orthorhombic In1 Ir1 La1 (Pnma)
functional: r2SCAN
incompressibility: 102 GPa

tetragonal Sb1 V1 W1 (P4/nmm)
functional: r2SCAN
incompressibility: 73 GPa

monoclinic Ca4 Ge1 Pd4 Sb1 (C2/m)
functional: r2SCAN
incompressibility: 74 GPa

tetragonal Bi5 O5 Y9 (P4/n)
functional: r²SCAN+rVV10
incompressibility: 82 GPa

trigonal Ni1 Te3 (P-3m1)
functional: r²SCAN+rVV10
incompressibility: 46 GPa

rhombohedral Pt5 Te6 (R-3m)
functional: r²SCAN+D4
incompressibility: 61 GPa

monoclinic Mg11 Sc4 Si1 (P21/m)
functional: r2SCAN
incompressibility: 45 GPa

orthorhombic Ba2 Ca1 Ga2 N4 (Pnna)
functional: r²SCAN+rVV10
incompressibility: 85 GPa